Calculated properties

- BiZrNbO6 (P-31c): r2SCAN meta-GGA formation enthalpy -2.7 eV per atom
- BrN3Sr (#11): r2SCAN shifted to the HSE06 gap n (E ∥ b, λ = 589 nm) 1.71, refractive index approximately perpendicular to (001) at a wavelength of 589 nm 1.74, principal refractive index at 589 nm (6° from a) 2.32
- EuO8TlW2 (#15), Eu-151 Moessbauer spectrometry: r2SCAN meta-GGA Eu isomer shift relative to EuF3 1.8 mm/s
- Ce2PaS6Tl2 (#12): r2SCAN+rVV10 mean Bader atomic volume of thallium 32.5 Å3, mean Bader atomic volume of cerium 20.7 Å3, mean Bader atomic volume of protactinium 20.3 Å3, mean Bader atomic volume of sulfur 32.4 Å3
- Ag3Au5 (Pmm2): r2SCAN meta-GGA plasma frequency ω_p 7.81 eV, root-mean-square Fermi velocity 12.5 ×10⁵ m/s, ρ_0 × λ 10.5 ×10⁻¹⁶ Ω m², smallest principal plasma frequency 7.41 eV, plasma frequency along the direction where it is highest 8.34 eV, resistivity × MFP along the best axis 9.45 ×10⁻¹⁶ Ω m²
- AgSe2Tm (#19): r2SCAN meta-GGA Pugh's ductility index (B/G) 2.37, longitudinal wave velocity 3.55 km s⁻¹, S-wave velocity V_S 1.84 km s⁻¹, average sound speed v_avg 2.06 km s⁻¹, θ_D 213 K, minimum lattice thermal conductivity 0.48 W/(m·K)
- H3O19SV3Zn7 (#186): r2SCAN meta-GGA E_g (r2SCAN, no SOC) 3.01 eV
- Ag2AuSr (#160): r2SCAN meta-GGA ε″ (interband, 3 eV) 4.8, ε″ (interband, 5 eV) 3.7